Calculated properties

Q: What does r²SCAN give for Al-site Si at the [1-10] symmetric tilt Σ3 (112) grain boundary in CsCl-type IrAl (areal solute density 1/0.88 nm⁻²) (remark: not checked against measurements)?
A: The ΔE_seg for the lowest-energy segregation site, bulk IrAl substitutional reference (negative = attractive) is -0.49 eV.